DFT (PBEsol) run on monoclinic HfO2 in P21/c, Cr migration by the interstitial mechanism, path: the lowest for long-range travel along one line, charge +3 (remark: a rival form or path lies close; the supercell may bias an open shell's anisotropy; not checked against measurements) finished: ΔP_min, lowest principal value of the transition-state elastic dipole tensor less the orientational average of the ground-state one (P > 0 for expansion) = 1.6 eV, second-largest eigenvalue of the migration dipole tensor P_sad − ⟨Pgs⟩, ground state averaged over its orientations, positive sign for dilation = 14.0 eV, largest eigenvalue of ΔPij = Pij(saddle) − ⟨Pij(ground state)⟩ averaged over orientations (positive for lattice expansion) = 22.6 eV
r2SCAN+rVV10 run on 2H-WS2 (P63/mmc) with V on 12.5% of the W sites (2.3×10²¹ cm⁻³), bulk layered crystal, periodic array of neutral dopants, at the undoped r2SCAN+rVV10 lattice, site symmetry -6m2 (remark: not checked against measurements) finished: average bond length around V = 2.356 Å, V off-center displacement = 0.00 Å, average distance from the original host atom to its nearest neighbors before substitution = 2.409 Å
a collision-limit estimate on CCSD(T)//PBE0-D3(BJ) run on the gas-phase reaction GaMe2(Me-amd) → GaMe(Me-amd) + Me, Me-amd: N,N'-dimethylacetamidinato (remark: not checked against measurements) finished: upper-limit estimate of log10(k∞ / s⁻¹) at T = 200 °C = -17.5, upper-limit estimate of log10(k∞ / s⁻¹) at T = 300 °C = -11.2, upper-limit estimate of log10(k∞ / s⁻¹) at T = 400 °C = -6.8
DD-PBE0 on HSE06 geometries run on alpha-quartz SiO2 in P3221, Au on Si's site, charge 0, spin 1/2, about C1 symmetry, nucleus: Au with 4 O at 1.88 to 1.92 Å, part of the defect, 1.88 Å from the atom with the most spin (remark: transition-metal guests' couplings missed their lab check; the orbital term is left out, and may be large) finished: isotropic HFCC of gold-197 = -98.6 MHz, ¹⁹⁷Au hyperfine anisotropy parameter (A∥ − a_iso)/2 = -15.4 MHz
ωB97M-V/SMD//B3LYP-D4 run on Si–N bond cleavage in the silicon nitride cluster model SiF3-N(SiH3)2 by HF with acetic acid in aqueous solution, 3 extra explicit H2O, [preassociated etchant] = 1 M, associative mechanism (remark: this method missed its lab check) finished: electronic energy of INT3 (adduct) relative to the separated reactants = -112.2 kJ/mol, relative electronic energy of the H-transfer transition state TS4 (separated reactants as zero) = -103.2 kJ/mol, electronic energy of the adduct formed as the fourth intermediate, taking the reactants at infinite separation as zero = -102.8 kJ/mol, electronic energy of TS5 (Si–N bond cleavage) relative to the separated reactants = -90.2 kJ/mol, relative electronic energy of the product complex (separated reactants set to zero) = -108.7 kJ/mol
r2SCAN meta-GGA run on H interstitial in amorphous In-Ga-Zn-O (In:Ga:Zn = 2:3:1), structure 6, 174 atoms per cell, EF = EC, μ = ½E(H2) (remark: a learned potential made the glass; not checked against measurements) finished: formation energy of the most favorable site in the +1 charge state = -1.21 eV, formation energy at the most stable site in charge state -1 (hydride only at charge -1) = 0.60 eV
ωB97M-V//ωB97X-D3(BJ) run on the gas-phase dissociation SiH3CH2SiH2Me⁺ → SiH3CH2SiHCH3⁺ (rearranged) + H, parent molecule: 1,3-disilabutane (remark: not checked against measurements) finished: dissociation energy at 0 K = 0.47 eV
HISS + one-dimensional multiphonon theory with HSE06 coupling run on hexagonal GaN, missing nitrogen atom, spin-polarized, total moment 1 μB at charge state +2 and 0 μB at charge state +1 (remark: one charge is never the lowest (negative U); depends on where the coupling is taken; such values missed their lab check badly, and real capture can be far faster) finished: direct multiphonon hole capture cross-section at 300 K, charge state +1 = 5.3e-19 cm²
r2SCAN+rVV10 run on Pca2_1 Hf0.5Zr0.5O2 (100) slab in vacuum (6 cation layers), polar axis: c, ordering: alternate Hf/Zr planes, surface substitution: O → NH, count on each face: 1 per 26 Å² cell (remark: not checked against measurements) finished: surface stress along the 5.04 Å cell edge (tensile positive) = 0.06 N/m, surface stress in the in-plane direction orthogonal to the 5.04 Å edge of the surface cell (positive values tensile) = 0.20 N/m, shear surface stress along the 5.04 Å cell edge (absolute value) = 5.39 N/m
r2SCAN meta-GGA run on indium zinc oxide (amorphous, 2 In per 1 Zn), O atom (bonded to 3 In and 1 Zn; 3.08 Å from the defect) at an O vacancy (charge +2; the missing O was bonded to 3 In; nearest metals In at 2.2 Å, In at 2.4 Å, In at 2.6 Å, In at 3.2 Å and Zn at 3.3 Å) (remark: such values missed their lab check; a learned potential made the glass; the sign means little, as η is near 1) finished: ¹⁷O quadrupolar coupling constant C_Q = 2.86 MHz, EFG asymmetry parameter η = 0.93
transition-state theory on ωB97M-V//PBE0-D3(BJ) run on gas-phase reaction P(iBu)3 → PH(iBu)2 + Me2C=CH2 (remark: not checked against measurements) finished: decadic logarithm of k∞ in s⁻¹ at a temperature of 200 °C = -21.4, decadic logarithm of k∞ in s⁻¹ at a temperature of 300 °C = -15.3, decadic logarithm of k∞ in s⁻¹ at a temperature of 400 °C = -10.9
r2SCAN+rVV10 run on β-Si3N4(0001) terminated with 6.0 NH2 and 6.0 NH groups per nm², reaction N-H* + SiPh(OMe)3 → N-SiPh(OMe)2* + MeOH (first ligand exchange), 1.50 nm² supercell finished: interatomic distance of the newly created Si-N bond in the reaction product = 1.68 Å